Computed values

At the rev-vdW-DF2 level, dissociation of adsorbed H2 into 2 adsorbed H atoms on Ru(0001) at an O precoverage of 11.8 nm⁻² (1.02 nm² surface supercell) shows a breaking H–H bond length in the transition state of 1.26 Å, an imaginary frequency of the transition state (magnitude, rigid slab) of 773 1/cm, a transition-state net Bader charge of the adsorbate of -0.10 e and a ZPE correction to E_a,fwd of 0.00 eV.

According to rev-vdW-DF2, the reaction H2* → 2 H* on Rh(111) precovered with 1.3 acac per nm² (1.57 nm² cell, acac: acetylacetonate) has a breaking H–H bond length in the transition state of 1.18 Å, an imaginary frequency of the transition state (magnitude, rigid slab) of 704 1/cm and a transition-state net Bader charge of the adsorbate of 0.00 e.